compound, space group, case, theory, result
FeMoP2, No. 194, -, r²SCAN, largest atomic magnetic moment 1.81 μ_B; volume magnetization μ_0M 0.00 T; abs(P(E_F)) 0.0 %; energy change from FM to the most stable non-FM ordering -10 meV per magnetic atom
ThGeP2O8, No. 7, spin-unpolarized, r²SCAN, mass per unit volume 5.41 g/cm3; cohesive energy 5.97 eV per atom